r2SCAN+U gives Ga4Cr2O9 in P-3c1 (at 300 K) a median free path (heat carriers) of 95 nm, a median speed (heat carriers) of 4.1 km/s and a median lifetime (heat carriers) of 20 ps.
r2SCAN predicts that Y2O(CN2)2 in C2/c (T = 600 K) has a median free path (heat carriers) of 12 nm, a median speed (heat carriers) of 3.4 km/s and a median lifetime (heat carriers) of 3.1 ps.
r2SCAN gives SrPd3O6 in Cmmm (at 600 K) a median free path (heat carriers) of 54 nm, a median speed (heat carriers) of 3.0 km/s and a median lifetime (heat carriers) of 15 ps.
r2SCAN+rVV10 gives Ba6Te3SeS2 in C2/m (T = 300 K) a median free path (heat carriers) of 36 nm, a median speed (heat carriers) of 1.7 km/s and a median lifetime (heat carriers) of 17 ps.
r2SCAN predicts that Sr3Ga2P4 in C2/c (at 300 K) has a median free path (heat carriers) of 42 nm, a median speed (heat carriers) of 2.7 km/s and a median lifetime (heat carriers) of 13 ps.
r2SCAN gives In2CrS4 in Imma (T = 300 K) a median free path (heat carriers) of 89 nm, a median speed (heat carriers) of 2.5 km/s and a median lifetime (heat carriers) of 27 ps.
r2SCAN+U gives CoFeF4 in P2_1/c (T = 300 K) a median free path (heat carriers) of 18 nm, a median speed (heat carriers) of 2.9 km/s and a median lifetime (heat carriers) of 5.3 ps.
r2SCAN predicts that orthorhombic-I ZrO2 in Pbca (at 300 K) has a median free path (heat carriers) of 46 nm, a median speed (heat carriers) of 3.8 km/s and a median lifetime (heat carriers) of 10 ps.
r2SCAN gives Sr2ZnO3 in Pnma (T = 300 K) a median free path (heat carriers) of 28 nm, a median speed (heat carriers) of 2.7 km/s and a median lifetime (heat carriers) of 9.0 ps.
r2SCAN+rVV10 gives Y3In3TiS8 in R-3m (T = 300 K) a median free path (heat carriers) of 2.2 nm, a median speed (heat carriers) of 1.7 km/s and a median lifetime (heat carriers) of 1.3 ps.
r2SCAN+rVV10 gives LaAlTe2 in Pm (T = 300 K) a median free path (heat carriers) of 32 nm, a median speed (heat carriers) of 2.0 km/s and a median lifetime (heat carriers) of 15 ps.
r2SCAN predicts that InF2 in C2/c (T = 300 K) has a median free path (heat carriers) of 3.4 nm, a median speed (heat carriers) of 1.7 km/s and a median lifetime (heat carriers) of 2.6 ps.
r2SCAN+U predicts that CaLaNiFeO6 in Pc (T = 600 K) has a median free path (heat carriers) of 11 nm, a median speed (heat carriers) of 3.3 km/s and a median lifetime (heat carriers) of 3.2 ps.
r2SCAN+rVV10 predicts that AgIn5S8 in P-42m (T = 300 K) has a median free path (heat carriers) of 19 nm, a median speed (heat carriers) of 1.6 km/s and a median lifetime (heat carriers) of 12 ps.
r2SCAN gives LuBi2O4I in P4/mmm (at 300 K) a median free path (heat carriers) of 15 nm, a median speed (heat carriers) of 1.9 km/s and a median lifetime (heat carriers) of 9.4 ps.
r2SCAN predicts that Cu2AlBSe4 in I-4 (T = 300 K) has a median free path (heat carriers) of 110 nm, a median speed (heat carriers) of 2.5 km/s and a median lifetime (heat carriers) of 38 ps.
r2SCAN predicts that NaNbS6 in Cc (T = 300 K) has a median free path (heat carriers) of 13 nm, a median speed (heat carriers) of 2.1 km/s and a median lifetime (heat carriers) of 5.3 ps.
r2SCAN+rVV10 gives GaPSe3S in P1 (T = 600 K) a median free path (heat carriers) of 24 nm, a median speed (heat carriers) of 2.1 km/s and a median lifetime (heat carriers) of 11 ps.
r2SCAN predicts that BaWO4 in P2_1/c (T = 600 K) has a median free path (heat carriers) of 3.2 nm, a median speed (heat carriers) of 1.7 km/s and a median lifetime (heat carriers) of 1.8 ps.
r2SCAN gives MgCdS2 in I4_1/amd (T = 300 K) a median free path (heat carriers) of 81 nm, a median speed (heat carriers) of 2.9 km/s and a median lifetime (heat carriers) of 30 ps.
r2SCAN+rVV10 predicts that Cu2MoS4 in P-42m (T = 600 K) has a median free path (heat carriers) of 20 nm, a median speed (heat carriers) of 2.4 km/s and a median lifetime (heat carriers) of 7.2 ps.
r2SCAN gives WC-type NbN (T = 600 K) a median free path (heat carriers) of 150 nm, a median speed (heat carriers) of 4.9 km/s and a median lifetime (heat carriers) of 28 ps.
r2SCAN predicts that black sodalite (Na4Al3Si3O12) (T = 300 K) has a median free path (heat carriers) of 62 nm, a median speed (heat carriers) of 3.2 km/s and a median lifetime (heat carriers) of 14 ps.
r2SCAN gives LiGaSe2 in Pna2_1 (T = 600 K) a median free path (heat carriers) of 57 nm, a median speed (heat carriers) of 1.9 km/s and a median lifetime (heat carriers) of 29 ps.
r2SCAN predicts that CaLa2S4 in I-42d (T = 600 K) has a median free path (heat carriers) of 9.1 nm, a median speed (heat carriers) of 2.5 km/s and a median lifetime (heat carriers) of 3.4 ps.
r2SCAN+U gives NiPdV2O8 in P-3m1 (at 300 K) a median free path (heat carriers) of 38 nm, a median speed (heat carriers) of 3.0 km/s and a median lifetime (heat carriers) of 10 ps.
r2SCAN gives La2MgZnS5 in Cmc21 (at 300 K) a median free path (heat carriers) of 36 nm, a median speed (heat carriers) of 2.7 km/s and a median lifetime (heat carriers) of 11 ps.
r2SCAN+U predicts that Zn2MnSbO6 in P1 (T = 600 K) has a median free path (heat carriers) of 18 nm, a median speed (heat carriers) of 3.3 km/s and a median lifetime (heat carriers) of 5.2 ps.
r2SCAN predicts that BaP10 in Cmc2_1 (T = 300 K) has a median free path (heat carriers) of 14 nm, a median speed (heat carriers) of 2.2 km/s and a median lifetime (heat carriers) of 5.1 ps.
r2SCAN gives La2CuRhO6 in R-3 (T = 300 K) a median free path (heat carriers) of 7.6 nm, a median speed (heat carriers) of 2.6 km/s and a median lifetime (heat carriers) of 3.2 ps.
r2SCAN gives 21R-SiC in R3m (T = 600 K) a median free path (heat carriers) of 120 nm, a median speed (heat carriers) of 6.9 km/s and a median lifetime (heat carriers) of 17 ps.
r2SCAN gives perovskite TbRhO3 (T = 300 K) a median free path (heat carriers) of 24 nm, a median speed (heat carriers) of 2.7 km/s and a median lifetime (heat carriers) of 7.4 ps.